Computed values

an O vacancy near the interface of amorphous Al2O3 on amorphous InGaZn4O7 (0.2 Å into the amorphous Al2O3 from interface 1, at a site bonded to 1 Al + 1 Ga + 2 Zn) was studied in r2SCAN (remark: one site in one model; one charge is only metastable; a nearby site is lower; a lower state of another sort isn't counted; not converged with the cell's size; a lower structure may be missing; the same calculation in HSE06 missed its lab check), where its +2/+1 CTL referenced to the VBM of amorphous InGaZn₄O₇ equals 1.98 eV and its +2/0 CTL referenced to the VBM of amorphous InGaZn₄O₇ equals 1.61 eV.
Within HSE06, N on O's site near the interface of amorphous HfO2 on amorphous InGaZn4O7 (2.7 Å into the amorphous InGaZn4O7 from interface 1) (remark: one site in one model; the glass itself may hold the carrier; this method missed its lab check) is found to have a 0/-1 CTL referenced to the VBM of amorphous InGaZn₄O₇ of 1.94 eV.